- AgEuCeTe₃ (Cmcm, No. 63): r²SCAN+rVV10 Ce magnetic moment 1.06 Bohr magnetons, Eu magnetic moment 6.91 Bohr magnetons
- Pd₂Fe₃ (P4/mmm, No. 123): DFT-r2SCAN CIELAB lightness L* 81, a* value 2, CIE 1976 b* coordinate 2, metric chroma C*_ab 3